First-principles data

| compound | symmetry | experimental value | theory | energy of formation [eV per atom] |
|---|---|---|---|---|
| LiZr3Te6 | P-31m | - | r2SCAN+rVV10 | -1.10 |
| yttrium nickel gallium silicide (Y2Ni4GaSi3) | P-4m2 | - | r2SCAN | -0.81 |
| orthorhombic Ca2Ge | - | - | r2SCAN+rVV10 | -0.74 |
| Sr-Mg-Al compound SrMg9Al3 | C2/m | - | PBEsol | -0.06 |
| Sc2GeTe | R-3m | - | r2SCAN | -1.18 |
| SnCdSbP | Cc | - | r2SCAN | -0.11 |
| La4P3Br | R-3m | - | r2SCAN | -1.83 |
| niobium vanadium oxide (NbV3O8) | Cm | - | r2SCAN+U | -2.62 |
| defect chalcopyrite Al2ZnTe4 | - | - | r2SCANh | -0.62 |
| Na-Mg-Ag compound NaMg9Ag2 | I41/amd | - | r2SCAN | -0.02 |
| lanthanum indium oxide (La3In5O12) | Ia-3d | - | r2SCANh | -2.53 |
| SrZn2Sb2 | I4/mmm | - | r2SCAN | -0.52 |
| KZr4Se8 | R-3m | - | r2SCAN | -1.62 |
| Rh2YB2C | I4/mmm | - | r2SCAN | -0.67 |
| barium titanium oxide (BaTi2O5) | Cmcm | - | r2SCAN | -3.26 |
| B-site ordered inverse spinel Fe2NiO4 | P4122 | Fe2NiO4 (trevorite, Fd-3m): formation enthalpy -1070.5 kJ/mol, or -1.585 eV/atom (298 K) | r2SCAN+U | -1.60 |
| SnAsSe3 | R3m | - | r2SCAN+rVV10 | -0.23 |
| Ba2AsI | R-3m | - | r2SCAN+rVV10 | -1.76 |
| titanium phosphide (Ti5P3) | Pnma | - | r2SCAN | -1.22 |
| WOI2Br | P42/mnm | - | HSE06 | -0.81 |
| L21 Ni2MgSb | - | - | PBEsol | -0.25 |
| Al2Mo3O12 | R-3c | - | r2SCAN | -2.46 |
| tantalum vanadium selenide (Ta2VSe6) | P-31m | - | r2SCAN+rVV10 | -0.94 |
| niobium silicide (Nb5Si3) | I4/mcm | formation enthalpy -108 kcal/mol (298 K) | r2SCAN | -0.69 |
| Zr-Ru-Cu compound ZrRuCu | Cmcm | - | r2SCAN | -0.27 |
| Co-Ir compound Co5Ir2 | C2/m | - | r2SCAN | 0.04 |
| K2CuTaSe4 | Fddd | - | r2SCAN+rVV10 | -1.09 |
| SnGe | F-43m | - | r2SCAN+rVV10 | 0.03 |
| Sc2O2S | P63/mmc | formation enthalpy -1828 kJ/mol, or -3.789 eV/atom (hexagonal, 298 K) | r2SCAN+rVV10 | -3.39 |
| hafnium oxide (Hf2O) | P-31m | - | r2SCAN | -1.90 |
| Ba-Cd-Sn compound Ba2Cd6Sn3 | P-62m | - | r2SCAN | -0.41 |
| SnSi3O8 | Immm | - | r2SCAN | -2.49 |